Computed values

According to GGA-PBEsol, a 5-atom Rh cluster on Cu(111) (lowest form found, unreacted with the surface) (remark: the same calculation in r2SCAN+rVV10 missed its lab check; the program warned about an electronic state) has an average adatom–adatom binding energy per atom of the cluster, isolated-adatom reference (positive = attractive) of 1.07 eV, a detachment energy of one atom to an isolated adatom of 1.28 eV, an energy per atom above the bulk-metal reference of 1.42 eV, a binding energy per atom relative to free atoms (positive = bound) of 5.25 eV and a reaction energy for dissociation into adsorbed fragments of 3 and 2 atoms of 1.83 eV.
At the HSE06+D3(BJ)//r2SCAN+rVV10 level, Au_2 cluster on low-cristobalite SiO₂(101) with 4.9 single silanol groups per square nanometre (lowest form found, unreacted with the surface) (remark: the same calculation in r2SCAN+rVV10 missed its lab check) shows an average adatom–adatom binding energy per atom of the cluster, isolated-adatom reference (positive = attractive) of 1.34 eV, a detachment energy of one atom to an isolated adatom of 2.68 eV and a binding energy per atom relative to free atoms (positive = bound) of 1.68 eV.
According to GGA-PBEsol, a 2-atom W cluster on TiN(111), with a full layer of O in the places of the next N, and H on one O in three (lowest form found, unreacted with the surface) (remark: the same calculation in r2SCAN+rVV10 missed its lab check; rests on an intact structure that is metastable against reacting with the surface; an idealized termination) has an average adatom–adatom binding energy per atom of the cluster, isolated-adatom reference (positive = attractive) of 0.31 eV, a detachment energy of one atom to an isolated adatom of 0.63 eV, an energy per atom above the bulk-metal reference of 5.17 eV and a binding energy per atom relative to free atoms (positive = bound) of 3.97 eV.
According to HSE06+D3(BJ)//r2SCAN+rVV10, Al_6 on bare Si(100)-p(2×2) with tilted (buckled) dimers (lowest form found, unreacted with the surface) (remark: the same calculation in r2SCAN+rVV10 missed its lab check; the program warned about an electronic state; the flat form isn't level) has an average adatom–adatom binding energy per atom of the cluster, isolated-adatom reference (positive = attractive) of 0.56 eV, a binding energy per atom relative to free atoms (positive = bound) of 3.70 eV and a reaction energy for dissociation into adsorbed fragments of 4 and 2 atoms of -0.06 eV.